crystal  case  method  remark  nuclear quadrupole coupling constant C_Q of ¹⁷O [MHz]
low-density amorphous structure of InGaZnO4 at 5.53 grams per cubic centimetre  O atom (bonded to 1 In, 1 Ga and 1 Zn at 1.83 to 2.09 Å), pristine structure from quench run 1  r2SCAN with semicore states  such values missed their lab check; a learned potential made the glass  4.20